Computed values

Br4 Li2 Mg1 (Cmmm) by vdW-DF3-opt1 (remark: without LO-TO splitting) => highest zone-center phonon frequency 347 cm-1
AuAsS2 (Pm) by PBEsol+D3 (remark: doubtful: the gap is so narrow that the bands may be crossed or inverted) => theoretical band gap 0.14 eV
S4 Se2 Ti3 (C2/m) by r2SCAN+D3(BJ) => volume 20.1 Å³/atom
Ir4 Mg1 Y1 (F-43m) by mBEEF => volume 16.6 Å³/atom